First-principles data

compound & space group & system & theory & remark & result \\
\hline
Zn3V2O8 & Cmce & Ge substituting for V, 1 in 4 & TM & doubtful: it includes the strain energy of another functional's geometry & substitution energy 4.20 eV \\
Zn$_6$SSe$_2$Te$_3$ & #156 & point defect As$_{Se}$ (site 2 of 2), As doping level: 25% & r2SCAN meta-GGA & - & lattice constant a 4.117 Å; lattice constant c 20.39 Å; mean distance from the doped site to its 4 nearest neighbours 2.474 Å; change in volume per atom -0.392 % \\
PdZn$_3$(111) surface & #221 & 6.6 Å thick layer & r2SCAN+rVV10 & - & theoretical band gap 0.00 eV \\
TiWMoAl9 & Fmm2 & neutral Al vacancy (next to 8 Al, 2 Mo and 2 Ti), 36-atom cell, from the pure elements & PET-MAD-S 1.6 (machine-learned potential) & - & formation energy 1.86 eV \\
BeHg$_3$S$_4$(100) surface & #121 & 5.6 Å thick layer & N12 & - & ionization potential 5.95 eV \\
CdS & #8 & point defect As$_{S}$ (site 4 of 6), sublattice concentration 1/24 & r2SCAN+D4 & - & substitution energy 2.61 eV \\
Ir$_3$Ni(100) surface & #139 & 3.7 Å thick layer & HSE06 hybrid DFT & - & density of states within about 0.2 eV of the Fermi level 1.083 states/eV per atom \\
Ca$_2$RhIr$_3$Sn$_4$ & #115 & neutral point defect V$_{Sn}$ (site 2 of 3), calculated in a cell of 30 atoms & HSE06 hybrid DFT & - & density of states within about 0.4 eV of the Fermi level 0.371 states/eV per atom \\